Computed values

D03 GaFe3 (Fm-3m, no. 225), +4.5% shear strain between [001] and [110] / DFT-PBEsol / net spin moment 1.47 μ_B/atom